When Ag₃AsS₃ (silver thioarsenite) in R3c is calculated with DFT-r2SCAN, the D_calc is 5.41 g cm⁻³, the energy above the convex hull of competing phases is -6 meV/atom and the crystal binding energy relative to isolated atoms is 3.07 eV atom⁻¹. In experiments on it, the density is 5.49 g/cm³ (trigonal).
When Gd₂Co₃B₆ in Cmmm is calculated with DFT-r2SCAN, the D_calc is 7.93 g cm⁻³, the crystal binding energy relative to isolated atoms is 5.87 eV atom⁻¹ and the DOS(E_F) is 0.186 per eV per atom.
We ran DFT-r2SCAN on Zn₃Se₆O₁₃ in C2/c and found that its D_calc is 4.46 g cm⁻³, its energy above the convex hull of competing phases is 79 meV/atom and its crystal binding energy relative to isolated atoms is 3.50 eV atom⁻¹.
When Li₂MgIn₃ in Pmma is calculated with DFT-r2SCAN, the D_calc is 5.05 g cm⁻³, the energy above the convex hull of competing phases is 27 meV/atom, the crystal binding energy relative to isolated atoms is 2.28 eV atom⁻¹ and the DOS(E_F) is 0.32 per eV per atom.